Simulation summary

compound & symmetry & system & functional & remark & result \\
\hline
Ca-Au-Zn-Ga compound CaAuZn$_{2}$Ga & No. 107 & on the lattice of SrAuZn2Ga & rev-vdW-DF2 & - & mean density of states in a window of roughly ±0.2 eV centred on E$_{F}$ 0.477 states/eV per atom \\
C$_{3}$H$_{6}$MoN$_{2}$O$_{6}$ & No. 11 & - & GW (G₀W₀@r2SCAN) & - & calculated band gap 5.50 eV \\
ZnRhF6 & R-3 & - & DFT-PBEsol & - & theoretical density 4.763 g cm⁻³; mean nearest-neighbour distance 1.933 Å; unit cell dimension a 5.005 Å; length of lattice vector c 13.61 Å; mean bond length between the Zn site and its 6 nearest neighbours 2.016 Å \\
C$_{12}$H$_{12}$Br$_{2}$Cl$_{2}$CuN$_{2}$ & No. 2 & +3% biaxial strain in the (001) plane, other dimensions held & DFT (LDA) & - & calculated band gap 0.52 eV \\
lead ruthenium oxide (PbRuO$_{3}$) & No. 62 & at 2 GPa & DFT-HSE06 & doubtful & average volume per atom 12.1 Å3/atom \\
In3GaTe4 & Pmmm & - & PET-OMAD-S (machine-learned potential) & - & average volume per atom 28.0 Å3/atom \\
Fe-Ir compound Fe$_{3}$Ir & No. 123 & +3.6% biaxial strain in the (001) plane & DFT-PBEsol & - & out-of-plane strain normal to (001) -4.274 % \\
CuTa2O6 & P42/mnm & -3% uniaxial strain along [110] & DFT-PBEsol & - & average volume per atom 11.2 Å3/atom \\